First-principles data

LaSb5O12 (R-3m) by r2SCAN -> elastic constant (C11) 229 GPa, elastic constant (C12) 65.7 GPa, elastic constant (C13) 44.7 GPa, elastic constant (C33) 128 GPa, elastic constant (C44) 47.2 GPa, elastic constant (C14) 1.0 GPa
C9H6CoN8O2 (C2, monoclinic) by r2SCAN+rVV10 -> elastic constant (C46) -1.3 GPa
Ce1 P2 Sr1 (R-3m, rhombohedral) by r2SCAN+rVV10 -> elastic constant (C11) 124 GPa, elastic constant (C12) 37.3 GPa, elastic constant (C13) 46.0 GPa, elastic constant (C33) 104 GPa, elastic constant (C44) 48.4 GPa, elastic constant (C14) 15.1 GPa
Ba1 Be1 O4 Si1 (Cm, monoclinic) by r2SCAN -> elastic constant (C11) 171 GPa, elastic constant (C12) 59.2 GPa, elastic constant (C13) 33.7 GPa, elastic constant (C22) 251 GPa, elastic constant (C23) 58.7 GPa, elastic constant (C33) 176 GPa
C18H17NO (P-1, triclinic) by r2SCAN+rVV10 -> elastic constant (C24) -1.7 GPa, elastic constant (C25) 0.8 GPa, elastic constant (C26) -1.7 GPa, elastic constant (C34) -0.1 GPa, elastic constant (C35) -0.9 GPa, elastic constant (C36) -0.7 GPa
Ca1 Ge1 Ni2 Si1 (I4mm, tetragonal) by r2SCAN -> elastic constant (C11) 193 GPa, elastic constant (C12) 45.3 GPa, elastic constant (C13) 75.9 GPa, elastic constant (C33) 161 GPa, elastic constant (C44) 62.0 GPa, elastic constant (C66) 39.6 GPa
Al2 N4 Sr3 (C2/c, monoclinic) by r2SCAN -> elastic constant (C46) 12.0 GPa
Mg1 O1 (Ibam, orthorhombic) by r2SCAN -> elastic constant (C44) 126 GPa, elastic constant (C55) 109 GPa, elastic constant (C66) 39.2 GPa
Al1 Ca1 Sr1 Zn1 (Amm2, orthorhombic) by r2SCAN -> elastic constant (C11) 92.4 GPa, elastic constant (C12) 7.1 GPa, elastic constant (C13) 13.1 GPa, elastic constant (C22) 53.1 GPa, elastic constant (C23) 27.7 GPa, elastic constant (C33) 51.4 GPa
Mg1 O6 Ti2 Zn1 (C2/c, monoclinic) by r2SCAN -> elastic constant (C44) 60.4 GPa, elastic constant (C55) 48.7 GPa, elastic constant (C66) 42.6 GPa, elastic constant (C15) 21.4 GPa, elastic constant (C25) 20.3 GPa, elastic constant (C35) 2.3 GPa
Ga2 Ni1 Ru1 (Fm-3m, cubic) by r2SCAN -> elastic constant (C11) 252 GPa, elastic constant (C12) 175 GPa, elastic constant (C44) 93.4 GPa
Cr1 O24 P6 Ti5 (P1, triclinic) by r2SCAN+U -> elastic constant (C24) -7.2 GPa, elastic constant (C25) -1.9 GPa, elastic constant (C26) -20.2 GPa, elastic constant (C34) -9.6 GPa, elastic constant (C35) -18.8 GPa, elastic constant (C36) -3.6 GPa